DFT results

With r2SCAN+U and HSE06, we obtain for Sr2YNi2AlO7 in Ima2 an elastic constant (C44) of 54.8 GPa, an elastic constant (C55) of 35.1 GPa and an elastic constant (C66) of 39.4 GPa.